First-principles data

- Hg4MgSTe4 (Imm2), neutral S_Te center (site 1 of 4), 50-site supercell, all Δμ = 0 relative to the elemental phases: hybrid DFT (HSE06) (remark: doubtful: it includes the strain energy of another functional's geometry) defect formation energy 0.23 eV
- rutile-type ZrO2, neutral O_i center, 24-atom cell, Zr-rich growth conditions: DFT (r2SCAN) defect formation energy 6.83 eV
- SnGaInAu3 (P21/m), neutral v_Au center (next to 3 Au, 3 Ga, 3 In and 1 Sn), 24-site supercell, all Δμ = 0 relative to the elemental phases: OFR2 (remark: doubtful: it includes the strain energy of another functional's geometry) defect formation energy 1.00 eV
- In8AgCa2 (P4/mmm), neutral v_In center (site 2 of 3), 33-site supercell, all Δμ = 0 relative to the elemental phases: DFT (PBEsol) defect formation energy 0.96 eV